Calculated properties

PET-MAD-S 1.6 (machine-learned potential) predicts that Sb (space group Fm-3m) has a stiffness matrix element C11 of 40.06 GPa, a stiffness matrix element C12 of 62.15 GPa and a stiffness matrix element C44 of 4.57 GPa.
PBEsol gives mercuric sulfate (HgSO4) (space group F-43m) (remark: doubtful: the cell is unstable against strain in DFT) a stiffness matrix element C11 of 53.31 GPa, a stiffness matrix element C12 of 57.60 GPa and a stiffness matrix element C44 of -11.73 GPa.